DFT results

According to r2SCAN with a full core hole, an O atom (neighbours Zn at 2.10 Å (which has 4 O), In at 2.11 Å (4 O), In at 2.28 Å (5 O), In at 2.42 Å (5 O); 2.45 Å from the defect) at an O vacancy (charge 0; the missing O was bonded to 3 In; nearest metals In at 1.7 Å, In at 1.8 Å, In at 2.1 Å, Zn at 3.1 Å and In at 3.2 Å) in InGaZnO<sub>4</sub> in the amorphous state (remark: such values missed their lab check; a learned potential made the glass) has a shift of the onset of the O K-edge absorption (relative to the same atom without the defect) of -0.43 eV and a shift of the centroid of the O K-edge absorption (relative to the same atom without the defect) of -0.46 eV.